Q: What does mBEEF give for LaLuTa2N4O2 [Fmm2]?
A: The theoretical band gap is 1.30 eV.

Task: estimate the TASK result for AlInS3 [R3m] (at the lattice parameters of AlInSe3).
Answer: theoretical band gap 2.57 eV

Q: What does HSE06@PBE give for Ta2MoO8 [Cmm2]?
A: The theoretical band gap is 2.95 eV.

Task: estimate the HSE06 result for HgCN2 [P2_1/c] (P = 2 GPa).
Answer: theoretical band gap 3.08 eV

Task: estimate the HSE06 result for Mn2Ga5 [P4/mbm] ((001) biaxial strain, ε = -1.5%).
Answer: theoretical band gap 0.00 eV

Task: estimate the LDA result for SnS2O8 [C2/m].
Answer: theoretical band gap 2.95 eV

Task: estimate the r2SCANh result for ordered Sc0.5Al2.5BN4 [P3m1].
Answer: theoretical band gap 3.35 eV

Task: estimate the rSCAN result for Ta3Co5 [Cmmm] (P = 16 GPa).
Answer: theoretical band gap 0.00 eV